Calculated properties

formula; symmetry; system; method; remark; result
ordered Sn₀.₁₂₅Si₀.₃₇₅Ge₀.₅; P3m1; germanium-site phosphorus (site 3 of 4), on 1 of 16 sublattice sites; AM05; -; density of states within about 0.4 eV of the Fermi level 0.133 states/eV per atom
K2OsBr6; Fm-3m; -; DFT-PBE; -; "density of states within about 0.4 eV of the Fermi level 0.441 states/eV per atom; spin polarisation near the Fermi level -67.68 %; largest spin moment on one atom 1.312 μB"
Zr3CN2; P-1; S substituting for N (site 1 of 3), 1 in 8; TPSS; -; density of states within about 0.4 eV of the Fermi level 0.286 states/eV per atom
Hf₂Au; I4/mmm; hafnium-site vanadium, 1-in-18 doping, with -0.75% equibiaxial strain parallel to (001); r²SCAN+SOC; -; density of states within about 0.4 eV of the Fermi level 0.487 states/eV per atom
Ag₄In₇Bi; Amm2; -; DFT-r2SCAN; doubtful; density of states within about 0.4 eV of the Fermi level 0.352 states/eV per atom
ordered Ga₀.₅In₀.₅P; C2/m; phosphorus-site selenium, on 1 of 18 sublattice sites; DFT (LDA); -; density of states within about 0.4 eV of the Fermi level 0.447 states/eV per atom
Sn₃S₄Te₂; P3m1; -; PBE+D3(BJ); -; density of states within about 0.4 eV of the Fermi level 0.326 states/eV per atom
ordered Si₀.₅Sn₀.₅; P3m1; silicon-site aluminum (next to 4 Si), on 1 of 12 sublattice sites; r²SCAN+rVV10; -; density of states within about 0.4 eV of the Fermi level 0.105 states/eV per atom
SnSi₃CGe₃; R3m; neutral vacant germanium site (site 1 of 3), 32-atom supercell; GFN1-xTB (tight binding); -; density of states within about 0.4 eV of the Fermi level 0.317 states/eV per atom
Pt₆SeS₅Te₆; P31m; -; PBE+D3(BJ); -; "density of states within about 0.4 eV of the Fermi level 0.390 states/eV per atom; energy of mixing from PtSTe and PtSeTe in the P-3m1 structure 1.540 meV/atom"
Fe₆Ga₂C; P4/mmm; -; LAK; -; "density of states within about 0.4 eV of the Fermi level 0.589 states/eV per atom; spin polarisation near the Fermi level -38.45 %; largest spin moment on one atom 2.749 μB"
CoNiCu₂; I4̄m2; cobalt-site iron, 20% Fe-doped; DFT-PBEsol; -; "density of states within about 0.4 eV of the Fermi level 1.038 states/eV per atom; spin polarisation near the Fermi level -66.03 %; net spin moment of the cell 11.71 μB; largest spin moment on one atom 2.759 μB"
Zr₂TiPtSi₄; Pm; -; DFT-PBEsol; doubtful: the average over energy may be far from the value at the Fermi level itself, and can even change the other way; density of states within about 0.4 eV of the Fermi level 0.512 states/eV per atom
SrGa₂Al₂; C2/m; strontium-site lanthanum, 16.7% La-doped; DFT-PBEsol; -; density of states within about 0.4 eV of the Fermi level 0.295 states/eV per atom
Hf5CN4; R-3m; neutral Hf vacancy (site 3 of 3), 30-atom cell; DFT-PBE; -; density of states within about 0.4 eV of the Fermi level 0.244 states/eV per atom
FeSiAs; F4̄3m; neutral vacant silicon site, 24-atom supercell; AM05; -; density of states within about 0.4 eV of the Fermi level 0.773 states/eV per atom
NiCoO₂; R3̄m; cobalt-site bismuth, on 1 of 7 sublattice sites; TPSS; -; "density of states within about 0.4 eV of the Fermi level 0.460 states/eV per atom; spin polarisation near the Fermi level -27.26 %; net spin moment of the cell 4.621 μB; largest spin moment on one atom 0.823 μB"
Sn5Ge3Si2; R3m; Al substituting for Sn (next to 3 Ge and 1 Sn), 6.67% Al; DFT-PBEsol; -; density of states within about 0.4 eV of the Fermi level 0.142 states/eV per atom
MgCu2-type SrAl₂; Fd3̄m; neutral aluminum interstitial, 24-atom supercell; BLYP; -; density of states within about 0.4 eV of the Fermi level 0.432 states/eV per atom
Nb₃VO₈; C222; -; DFT (LDA); -; density of states within about 0.4 eV of the Fermi level 0.307 states/eV per atom
ordered Si₃.₅Ge₀.₅C₃; Cm; -; WC; -; density of states within about 0.4 eV of the Fermi level 0.071 states/eV per atom
Hf₂Zr₂N₃; R3m; nitrogen-site oxygen (next to 6 Hf), on 1 of 12 sublattice sites; DFT-PBE; doubtful; density of states within about 0.4 eV of the Fermi level 0.405 states/eV per atom
ordered Ta₀.₈Nb₀.₂C; R3̄m; tantalum-site hafnium (site 2 of 2), 8.33% Hf-doped; LAK; -; density of states within about 0.4 eV of the Fermi level 0.285 states/eV per atom
HfNbN₂; P3m1; neutral vacant niobium site, 36-atom supercell; DFT-PBEsol; doubtful: the average over energy may be far from the value at the Fermi level itself, and can even change the other way; density of states within about 0.4 eV of the Fermi level 0.341 states/eV per atom
ScSbSeTe₂; R3m; (0001) biaxial strain ε∥ = -1%, ordered-cell indexing; DFT (LDA); doubtful; density of states within about 0.4 eV of the Fermi level 0.079 states/eV per atom
Ni₅Te₈; P3̄m1; -; DFT-PBEsol; -; density of states within about 0.4 eV of the Fermi level 0.605 states/eV per atom
TaNbAl6; C2/m; Sn substituting for Al (next to 8 Al, 3 Nb and 1 Ta), 1 in 18; DFT-PBE; -; density of states within about 0.4 eV of the Fermi level 0.203 states/eV per atom
Ti₈CN₃; Cmmm; -; DFT-r2SCAN; -; density of states within about 0.4 eV of the Fermi level 0.476 states/eV per atom
TiMoS₄; P6̄m2; sulfur-site phosphorus (next to 3 Mo), on 1 of 16 sublattice sites; r²SCAN+D3(BJ); -; density of states within about 0.4 eV of the Fermi level 0.323 states/eV per atom
hcp Mg; P6₃/mmc; -; DFT-PBEsol; -; density of states within about 0.4 eV of the Fermi level 0.395 states/eV per atom
sudburyite (PdSb); P6₃/mmc; -; DFT-PBE; -; density of states within about 0.4 eV of the Fermi level 0.471 states/eV per atom
CdSiP₂; P3m1; neutral copper in an interstitial position, 36-atom supercell; DFT (LDA); -; density of states within about 0.4 eV of the Fermi level 0.257 states/eV per atom